r2SCAN+rVV10 gives a surface Hf atom (bonded to 5 O and F, and to O of the adsorbate; 3.9 Å below the adsorbate-free surface's top heavy atom; one of 2 alike) beside adsorbed atomic O on amorphous HfO2 with 6.7 F per nm² (coverage 0.84 per nm²) (remark: one small patch, and a learned potential made the glass; the surface is metastable, as it has a lower form; a bond of the surface opens) a minimum Hf–O bond length of 2.06 Å, a longest Hf–O bond length of 2.27 Å, a bond length d(Hf-F) of 2.25 Å and a Hf–O(ads) bond length of 2.15 Å.